DFT results

R-3c AlF3(0001) on R3m MoS2(0001); r2SCAN+rVV10; work of separation: 0.176 J m⁻²; minimum interfacial distance: 2.94 Å; interface dipole Δ: -0.00393 eV
BaSe (100)/Sc$_2$Si$_2$O$_7$ (010) interface; r2SCAN+rVV10; work of separation: 0.922 J m⁻²; minimum interfacial distance: 2.58 Å; interface dipole Δ: 0.568 eV
Ti (0001)/Ta$_3$S$_2$ (010) interface; r2SCAN+rVV10; work of separation: 2.58 J m⁻²; minimum interfacial distance: 2.34 Å; work function difference (Ti minus Ta$_3$S$_2$): -0.108 eV
P63/mmc InGaO3(10-12) on Fm-3m LuN(100); r2SCAN+rVV10; work of separation: 1.91 J m⁻²; minimum interfacial distance: 2.11 Å; interface dipole Δ: 2.75 eV
Pnnm InS(010) on R-3m Sr2NI(10-14); r2SCAN+rVV10; work of separation: 0.916 J m⁻²; minimum interfacial distance: 2.30 Å; interface dipole Δ: 3.43 eV
tetragonal ZrO$_2$ (001)/Ba$_2$SnO$_4$ (001) interface; r2SCAN+rVV10; work of separation: 1.09 J m⁻²; minimum interfacial distance: 1.90 Å; interface dipole Δ: 2.53 eV
2L-TeO$_2$; r2SCAN+rVV10; work of separation: 0.436 J m⁻²; tangential stiffness: 37.0 GPa/nm; vdW gap between facing atomic planes: 2.08 Å
LaH$_2$ (110)/cubic TaN (100) interface; r2SCAN+rVV10; work of separation: 1.51 J m⁻²; minimum interfacial distance: 1.88 Å; work function difference (LaH$_2$ minus TaN): -1.41 eV
Pb (111)/BAs (111)B interface, coincidence cell 2; r2SCAN+rVV10 (remark: this method failed a lab check: work of separation); work of separation: 1.24 J m⁻²
Fm-3m PbS(100) on Fm-3m MgSe(100); r2SCAN+rVV10; work of separation: 0.383 J m⁻²; minimum interfacial distance: 2.78 Å; interface dipole Δ: -0.532 eV
tetragonal YSi$_2$ (001)/Ag$_2$O (110) interface; r2SCAN+rVV10 (remark: this method failed a lab check: work of separation); work of separation: 3.51 J m⁻²
I4/mmm In(101) on Pnnm FeP2(001); r2SCAN+rVV10 (remark: this method failed a lab check: work of separation); work of separation: 1.86 J m⁻²